Simulation summary

## Hf2ZrO6 [Immm]
DFT (PBE) results
remark: doubtful: it includes the strain energy of another functional's geometry
enthalpy of formation: -3.5 eV atom⁻¹

## Li2Ag4O3 [P-3m1]
DFT-LDA results
enthalpy of formation: -0.7 eV atom⁻¹

## titanium orthosilicate [F-43m]
r2SCAN meta-GGA results
enthalpy of formation: -3.1 eV atom⁻¹

## trizinc diphosphide [Pn-3m]
r2SCAN meta-GGA results
enthalpy of formation: -0.1 eV atom⁻¹
measured: Zn3P2 (P42/nmc): formation enthalpy -38 kcal/mol (298 K)

## TiMoN [I41md]
MS2 results
remark: doubtful: it includes the strain energy of another functional's geometry
enthalpy of formation: -0.9 eV atom⁻¹

## Fe2CoNi [I4/mmm]
MACE-MPA-0 (machine-learned potential) results
enthalpy of formation: 0.0 eV atom⁻¹

## MgCuO2 [P-6m2]
r2SCAN meta-GGA results
remark: doubtful: it includes the strain energy of another functional's geometry
enthalpy of formation: -1.8 eV atom⁻¹

## HfZr2N3 [C2/m]
DFT (PBEsol) results
enthalpy of formation: -2.0 eV atom⁻¹